First-principles data

| formula | system | theory | remark | vacancy binding energy, E<sub>b</sub>, with a neighbouring Ir vacancy (positive if attractive) [eV] |
|---|---|---|---|---|
| amorphous Ir<sub>45</sub>Ta<sub>55</sub> with one Ir atom replaced by V | mean value over the sites sampled | RPBE on r²SCAN geometries | not checked against measurements; a learned potential made the glass; only 2 sites gave a value; sites were chosen for an easy hop of the host's atom | -0.35 |